First-principles data

Calculations on the (1 1 2̄) surface plane of Ni₇PtSi₈ in P1̄ (ISPIN = 1) with r2SCAN+rVV10 yield a surface formation energy of 2.05 J/m2.
With r2SCAN+rVV10, we obtain for the (1 1 1̄) surface plane of Cu₂InGaTe₂Se₂ in C2 a surface formation energy of 0.49 J/m2.
With r2SCAN+rVV10, we obtain for the (041) surface of NbTe5 in Cmcm a surface formation energy of 0.20 J/m2.
With r2SCAN, we obtain for the (0 1 0) surface plane of SrMg₅Ge₂ in Immm a surface formation energy of 0.69 J/m2.
With r2SCAN, we obtain for the (112) surface of La2In3Sn3 in Pmmm a surface formation energy of 0.60 J/m2.
With r2SCAN+rVV10, we obtain for the (0 0 1) surface plane of La₆BiS₄ in Cmcm (same orientation, cut at a different position) a surface formation energy of 0.94 J/m2.
Calculations on the (0001) surface plane of NaGeAs in P6₃mc with r2SCAN yield a surface formation energy of 0.49 J/m2.
With r2SCAN+rVV10, we obtain for the (1 0 0) surface plane of HfSn₁₅H₆₄ in P1 a surface formation energy of 0.08 J/m2.
Calculations on the (1 0 3) surface plane of ordered Mg₀.₂₅Cd₀.₇₅Te in I4̄2m with r2SCAN+rVV10 yield a surface formation energy of 0.54 J/m2.
With r2SCAN+rVV10, we obtain for the (1 1 1) surface plane of In₄GeSe₄ in Pa3̄ a surface formation energy of 0.62 J/m2.
Calculations on the (021) surface of Zr2Au3Al4 in Cmce with r2SCAN yield a surface formation energy of 1.59 J/m2.
With r2SCAN, we obtain for the (0 1 2) surface plane of AsPO₅ in P2₁2₁2₁ a surface formation energy of 1.18 J/m2.